First-principles data

Sr2Ba3Ge3 [Fmm2, No. 42] by r²SCAN → magnetization M 0.0 μB/atom
CuTlO [Cmcm, No. 63] by r2SCAN+rVV10 → magnetization M 0.0 μB/atom
PbCdOCl2 [P21/c] by r²SCAN → magnetization M 0.0 μB/atom
Ca2Tl8N [P-3m1] by r2SCAN+rVV10 → magnetization M 0.0 μB/atom
Re2Ta [P-3m1, No. 164] by r²SCAN → magnetization M 0.0 μB/atom
KCO5N [Pm, No. 6] by r²SCAN → magnetization M 0.0 μB/atom
La2CN3Br [Cmmm, No. 65] by r²SCAN → magnetization M 0.0 μB/atom
Rh4TmB4 [P4_2/nmc, No. 137] by r²SCAN (remark: 4f moments left out) → magnetization M 0.0 μB/atom
rhombohedral aluminium carbide [R-3m, No. 166] by r2SCAN+rVV10 → magnetization M 0.0 μB/atom
antimony selenoiodide [Pnma, No. 62] by rev-vdW-DF2 → magnetization M 0.0 μB/atom
GaCa2GeN2 [P4mm, No. 99] by r2SCAN+rVV10 → magnetization M 0.0 μB/atom
Bi2AgSrO6 [Cmmm, No. 65] by r²SCAN → magnetization M 0.0 μB/atom
calcium scandium silicate garnet by r²SCAN → magnetization M 0.0 μB/atom
Ga2RhLi [Fm-3m, No. 225] by r²SCAN → magnetization M 0.0 μB/atom
CdMgSr6 [P4/mmm, No. 123] by r²SCAN → magnetization M 0.0 μB/atom
gallium sesquisulfide [C2, No. 5] by r2SCAN+rVV10 → magnetization M 0.0 μB/atom
MgAu5 [Cmmm] by r²SCAN → magnetization M 0.0 μB/atom
Sn3CaS4 [Cmc2_1, No. 36] by r2SCAN+rVV10 → magnetization M 0.0 μB/atom
LiCsS [P4/nmm, No. 129] by r2SCAN+rVV10 → magnetization M 0.0 μB/atom
cesium metaphosphate [P2_1/c, No. 14] by r2SCAN+rVV10 → magnetization M 0.0 μB/atom
Li2SeCl6 [C2, No. 5] by r2SCAN+rVV10 → magnetization M 0.0 μB/atom
Pb2LiCsTe3 [R3m, No. 160] by r2SCAN+rVV10 → magnetization M 0.0 μB/atom
NaMo2S4 [P2/c] by r²SCAN → magnetization M 0.0 μB/atom
AuK2OH [P2_1/m, No. 11] by r²SCAN → magnetization M 0.0 μB/atom